Calculated properties

Calculations on Cu(P(CH3)3)(acac) adsorbed on Al-terminated θ-CuAl2(001) precovered with 1.6 acac per nm² (1.83 nm² cell, acac: acetylacetonate) with rev-vdW-DF2 (remark: the surface itself rearranges; an adsorbed state may be short-lived; it may split as it lands) yield a shortest bond from adsorbate Cu to surface Al of 2.40 Å, a shortest bond from adsorbate O to surface Al of 1.85 Å, a shortest bond from adsorbate C to surface Al of 2.08 Å, a longest C-C bond length within the adsorbate of 1.52 Å, a Cu-O bond length within the adsorbate of 2.19 Å and a longest C-O bond length within the adsorbate of 1.52 Å.